optB88-vdW//rev-vdW-DF2 predicts that the reaction Mo((CH3)3CN)2(N(CH3)2)2* → Mo((CH3)3CN)(N(CH3)2)2* + (CH3)3CN* on Mo(110) precovered with 9.1 O per nm² (1.75 nm² cell) (remark: this method puts whole depositions too far uphill; the layer rearranges into a higher form than its reference, and a lower one may exist) has a reaction energy E$_{rxn}$, non-interacting separate adsorbates of -2.27 eV. optB88-vdW//rev-vdW-DF2 gives the reaction Ru(acac)2(CO)2* → Ru(CH3C(O)CHC(CH2)O)(acac)(CO)2* + H* on Ru(10-15) (acac: acetylacetonate) (remark: this method puts whole depositions too far uphill) a reaction energy E$_{rxn}$, non-interacting separate adsorbates of -1.92 eV.